DFT results

Crystal; Symmetry; System; Theory; Remark; Result; lab value
Rb5AuO2Po; P4/mmm, #123; neutral Po vacancy, 36-atom cell, from the pure elements; HSE06; doubtful: it includes the strain energy of another functional's geometry; energy of formation 3.69 eV; -
SnSi6C2Ge5; P1, #1; Sb incorporated on the Ge sublattice (site 1 of 5), 1 in 10; optB88-vdW; -; density of states within about 0.4 eV of the Fermi energy 0.144 states/eV per atom; -
AlSb; P4_2/mnm, #136; (100) surface plane, 18.7 Å film; PBEsol+D3(BJ); -; EA 4.59 eV; AlSb (zincblende, F-43m): electron affinity = 3.6 eV (300 K)
VB2F8; C2/m, #12; O incorporated on the F sublattice (site 3 of 3), 6.25% O; rVV10; -; "calculated max. energy gap near EF 2.495 eV; calculated electronic gap between occupied and empty levels 0.126 eV"; -
CoI2O6; P21; (100) surface, 10.8 Å film; LDA+U; doubtful: it includes the strain energy of another functional's geometry; specific surface energy 0.89 J m-2; -
Tl2ReCl6; Fm-3m, #225; Zn incorporated on the Tl sublattice, 1 in 8; r²SCAN; "not the ground state; doubtful: the cell's symmetry or starting geometry may have kept it from a lower structure"; "⟨d⟩ from the doped site to its 12 NNs 3.429 Å; relative variation of the volume per atom -1.323 %"; -
BaMgAl3; I-4m2, #119; Li incorporated on the Mg sublattice, 1 in 9; LDA; -; density of states within about 0.4 eV of the Fermi energy 0.400 states/eV per atom; -
double perovskite La2ZnPtO6; -; -; r²SCAN; -; average volume per atom 12.6 Å^3/atom; -